the (110) half-Heusler ScPdSb surface (space group F-43m) (slab thickness = 6.7 Å) was studied in WC (remark: doubtful), where its work function equals 3.80 eV. Within LDA, In4Sb3P (space group P-43m) (remark: doubtful) is found to have a shear modulus (Hill average) of 19.07 GPa, a Young's modulus (Hill average) of 51.01 GPa, a highest zone-centre vibration of the computed cell of 281.6 cm⁻¹, a Poisson's ratio (Hill average) of 0.337, a Vickers hardness (empirical estimate) of 2.880 GPa and a longitudinal speed of sound in a polycrystal of 3.708 km/s. Within GGA-PBE, the (110) surface of chalcopyrite CuGaSe2 (space group I-42d) (10.0 Å film) is found to have an electron affinity of 4.26 eV. In experiments on CuGaSe2 (I-42d), the electron affinity is 4 eV. the (111) antifluorite Li2S surface (space group Fm-3m) (slab thickness = 16.4 Å) was studied in HSE06@PBE, where its electron affinity equals 0.88 eV. A neutral In vacancy in YScInN3 (space group P3m1) (24-atom cell) was studied in MS2, where its calculated widest gap near the Fermi level equals 1.661 eV and its calculated gap between filled and empty levels equals 0.000 eV. A neutral Ga vacancy (VGa) (site 3 of 3) in a sheet of Al1 Ga5 Se6 (36-atom cell, μi = μi(pure element)) was studied in GGA-PBE, where its defect formation energy equals 2.47 eV. Within r2SCAN+D4, Cd3 Hg1 Se1 Te4 Zn1 (space group C222) (remark: doubtful: it includes the strain energy of another functional's geometry) is found to have an energy of mixing from Cd3Hg2SeTe4 and Cd3Zn2SeTe4 in the I-4m2 structure of -0.449 meV/atom. A sheet of 3R-MoSSe (space group R3m) (1 layer) was studied in LDA, where its calculated smallest direct gap equals 1.711 eV.